compound  space group  system  method  remark  result
Ca1 P1 S3  R-3, #148  sheet, 1L  r²SCAN+D4  -  cleavage energy E<sub>cl</sub> 0.20 J m⁻²
hafnium monosulfide (110)  I4<sub>1</sub>md, #109  film thickness 11.9 Å  HSE06  doubtful: it includes the strain energy of another functional's geometry  surface formation energy 1.74 J m⁻²
In2 Mg3 Pd4  P-3m1, #164  neutral Mg-on-In antisite defect, 36-atom simulation cell, with respect to the elemental phases  HSE06  doubtful: it includes the strain energy of another functional's geometry  ΔE<sub>f</sub> -0.01 eV
Bi2 Ca1 In3  C2/c, #15  -  r²SCAN+SOC  doubtful: it includes the strain energy of another functional's geometry  formation energy from the elements -0.27 eV atom⁻¹
Ir2 Pt1  I4/mmm, #139  Ni substituting for Pt, 1 of 9 replaced  HSE06  doubtful  total spin magnetic moment of the cell 4.009 Bohr magnetons
Mn1 O6 Ra1 Te1  P312, #149  neutral Te self-interstitial, 27-atom supercell  r²SCAN+rVV10  -  total spin magnetic moment of the cell 9 Bohr magnetons; maximum site-projected spin moment 2.727 Bohr magnetons
Ca1 Rh3 Sn2  P6mm, #183  neutral Ca vacancy, 36-atom simulation cell, with respect to the elemental phases  PBEsol  -  ΔE<sub>f</sub> 3.69 eV
Co1 Fe11  P-6m2, #187  -  LDA  -  DOS within ~0.4 eV of E<sub>F</sub> 1.293 states/eV per atom